Calculated properties

[PBE] ordered AgTa0.5Nb0.5O3 (space group Cm): average Ag-site bond length (3 nearest neighbors) = 2.714 Å